r²SCAN gives Re in an interstitial position (Re_{i}) in Ta5N6 in P63/mcm a net Bader charge of rhenium of 1.14 e, a Re site moment, m(Re) of 0 Bohr magnetons, a trace of the relaxation volume tensor of 7.3 Å³, a shortest Re-N interatomic distance of 2.10 Å and a shortest Re-Ta interatomic distance of 2.67 Å.